Computed values

| formula | space group | case | functional | result |
|---|---|---|---|---|
| MgTe2 | Pnnm | - | r2SCAN+rVV10 | ΔE$_f$ -0.7 eV atom⁻¹ |
| Na$_3$SnBi$_2$ | #69 | - | r2SCAN+rVV10 | mass density 6.11 g/cm3; energy above the convex hull of competing phases 26 meV atom⁻¹; cohesive energy 2.33 eV atom⁻¹; DOS at E$_F$ 0.26 per eV per atom |
| Hf2B2C | P63/mmc | - | DFT (r2SCAN) | total magnetic moment per atom 0.0 μB per atom |
| RbSrBi | #129 | temperature: 300 | Boltzmann equation in PET-MAD, on a structure that the potential relaxed and DFT didn't | mean LTC at 300 K (phonon Boltzmann equation, machine-learned force field) 0.76 W/m-K; maximum directional lattice thermal conductivity κ$_{lat}$ at T = 300 K (BTE with MLIP force constants) 0.89 W/m-K; smallest principal value of the MLIP-based BTE lattice thermal conductivity tensor at 300 K 0.49 W/m-K; MLIP-based Boltzmann-transport lattice thermal conductivity anisotropy (highest/lowest direction) at 300 K 1.83; mean phonon thermal conductivity κ$_{ph}$ at 300 K for isotopically pure material (Boltzmann transport, machine-learned force field) 0.76 W/m-K; mode-averaged relative phonon linewidth ⟨Γ/ω⟩ (MLFF + BTE, 300 K) 4.20 % |
| RbAg$_2$Au$_3$ | #191 | - | DFT (r2SCAN) | 300 K resistivity of 8-nm-wide square nanowires calculated with the r²SCAN functional 24.4 μΩ-cm |
| spinel CdAl2O4 | Fd-3m | start: r²SCAN, carriers: electrons | G₀W₀@r2SCAN, with spin-orbit coupling where it matters, averaged at 300 K, over all directions | ⟨m$_e$*⟩ (G₀W₀) 0.34 m₀ |
| SbAsO4 | P21/m | - | r2SCAN+rVV10 | K$_0$ 38 GPa |
| PrAg2Al3 | P6/mmm, No. 191 | - | DFT (PBEsol) | ΔE$_f$ -0.4 eV atom⁻¹ |